Computed values

lithium hexafluoromolybdate(IV) (Li₂MoF₆) [P312], under biaxial strain of -1.5% in the (0001) plane, other dimensions fixed; DFT-LDA; density of states N(E) averaged over approximately EF ± 0.2 eV 0.852 states/eV per atom; spin polarization around the Fermi energy 100 %; largest local magnetic moment (spin contribution) 1.611 Bohr magnetons
Cs2ZnCl3F2 [Amm2]; DFT (PBEsol); density of states N(E) averaged over approximately EF ± 0.2 eV 0.894 states/eV per atom